Calculated properties

PBEsol predicts that NdCd6 in P4/mmm, tetragonal has an electrical resistivity of a square nanowire 8 nm wide at 300 K of 59.4 μΩ cm.

PBEsol predicts that Ti3MoAl2 in P-3m1, trigonal has an electrical resistivity of a square nanowire 8 nm wide at 300 K of 108.6 μΩ cm.

PBEsol predicts that CrB-type VB in Cmcm has an electrical resistivity of a square nanowire 8 nm wide at 300 K of 20.4 μΩ cm.

PBEsol predicts that Zr6Tc5Au in P-3m1 has an electrical resistivity of a square nanowire 8 nm wide at 300 K of 35.7 μΩ cm.